o-hafnium oxide in Pca21, orthorhombic, complex formed by magnesium at the hafnium position and tantalum at the hafnium position / hybrid DFT (HSE06) (remark: the host may rearrange around Mg_Hf–Ta_Hf(+2); a lower state of Mg_Hf–Ta_Hf(+2) may be missing; the host may rearrange around Mg_Hf(+1)) / binding energy (positive if they attract) (Mg_Hf(+1) + Ta_Hf(+1) → Mg_Hf–Ta_Hf(+2)): 0.52 eV